formula  symmetry  theory  result
SrY$_{2}$Te$_{4}$  P2/m  DFT-PBEsol  frequency of the lowest Γ-point optical mode (negative values denote imaginary frequencies) 46.99 cm-1
Fe4IrPd3  P4/mmm  PET-OMat-S (machine-learned potential)  frequency of the lowest Γ-point optical mode (negative values denote imaginary frequencies) 57.84 cm-1
tetragonal IO4Sb2Yb  P4/mmm, tetragonal  MACE-MPA-0 (machine-learned potential)  frequency of the lowest Γ-point optical mode (negative values denote imaginary frequencies) 37.36 cm-1
CoTiRhSe4  Cm  PET-OMat-S (machine-learned potential)  frequency of the lowest Γ-point optical mode (negative values denote imaginary frequencies) 85.73 cm-1
Rb$_{2}$CaHgF$_{6}$  Fm$\bar{3}$m  DFT-PBEsol  frequency of the lowest Γ-point optical mode (negative values denote imaginary frequencies) -74.42 cm-1; mean electronic dielectric constant ε$_{∞}$ 2.421; mean long-wavelength refractive index 1.556; refractive index difference n$_{e}$ − n$_{o}$ 0.000
RuPd3GeSi3  R3  MACE-MPA-0 (machine-learned potential)  frequency of the lowest Γ-point optical mode (negative values denote imaginary frequencies) 36.23 cm-1
ScIrFeB$_{2}$  I$\bar{4}$m2  hybrid DFT (HSE06)  frequency of the lowest Γ-point optical mode (negative values denote imaginary frequencies) 170.7 cm-1
HfTa2TiO8  P2/m  MACE-MPA-0 (machine-learned potential)  frequency of the lowest Γ-point optical mode (negative values denote imaginary frequencies) 56.80 cm-1
Rb4NaI5  Immm  PET-OMat-S+D3(BJ) (machine-learned potential)  frequency of the lowest Γ-point optical mode (negative values denote imaginary frequencies) -40.78 cm-1
LiScTaCoCu$_{2}$Al$_{3}$  Pm  DFT-PBEsol  frequency of the lowest Γ-point optical mode (negative values denote imaginary frequencies) 111.1 cm-1
ZrVCu$_{2}$Si$_{4}$  P4mm  DFT (r2SCAN)  frequency of the lowest Γ-point optical mode (negative values denote imaginary frequencies) 140.3 cm-1
MgBeSi2As4  I-4  MACE-MPA-0 (machine-learned potential)  frequency of the lowest Γ-point optical mode (negative values denote imaginary frequencies) 92.66 cm-1
CdMg5S5Se  P3m1  DFT (r2SCAN)  frequency of the lowest Γ-point optical mode (negative values denote imaginary frequencies) 36.68 cm-1
ZrHf$_{3}$N$_{4}$  Cmmm  MACE-MPA-0 (machine-learned potential)  frequency of the lowest Γ-point optical mode (negative values denote imaginary frequencies) 82.20 cm-1
MgPt$_{5}$Al$_{4}$  P4/mmm  DFT-PBEsol  frequency of the lowest Γ-point optical mode (negative values denote imaginary frequencies) 42.98 cm-1
Hg$_{2}$STe  R3m  DFT-PBEsol  frequency of the lowest Γ-point optical mode (negative values denote imaginary frequencies) 19.39 cm-1